formula  space group  case  lab value  theory  result
tetragonal ordered CdS<sub>0.8</sub>Se<sub>0.2</sub>  I-4  neutral Cd vacancy (next to 4 S), periodic cell with 30 atoms  -  DFT-HSE06  calculated widest gap near the Fermi level 1.770 eV; calculated gap between filled and empty levels 0.000 eV; largest spin moment on one atom 0.221 μB
monoclinic Ba<sub>2</sub>P<sub>7</sub>I  P2<sub>1</sub>/m  -  -  HISS  calculated widest gap near the Fermi level 2.791 eV; calculated gap between filled and empty levels 2.791 eV
orthorhombic Sn<sub>3</sub>O<sub>4</sub>  Pbam  neutral Sn vacancy (6-fold site), periodic cell with 42 atoms  Sn3O4 (phase not stated): optical gap = 2.62 eV (hydrothermally grown microspheres)  MS2  calculated widest gap near the Fermi level 0.657 eV; calculated gap between filled and empty levels 0.000 eV
CdSnO2  P21/m  Sb substituting for Sn (site 1 of 2), 1 in 8  -  HSE06+D3(BJ)  calculated widest gap near the Fermi level 1.432 eV; calculated gap between filled and empty levels 0.000 eV